Calculated properties

formula & symmetry & system & functional & remark & result \\
\hline
HfTi4N5 & I4/mmm & - & TM & - & electronic density of states near the Fermi level (within about 0.2 eV) 0.419 states/eV per atom \\
LaRh2P2(100) surface & I4/mmm & thickness t = 8.3 Å & HSE06 & doubtful: it includes the strain energy of another functional's geometry & surface energy per unit area 1.46 J m⁻² \\
CaPd4Bi2 & P42/mnm & - & r²SCAN & - & length of lattice vector a 8.143 angstrom; c-axis length 4.379 angstrom \\
Ti3RhZn2 & P4mm & Hg substituting for Zn (next to 1 Rh, 9 Ti and 4 Zn), 1 in 8 & optB86b-vdW & doubtful: it includes the strain energy of another functional's geometry & substitutional energy 0.36 eV \\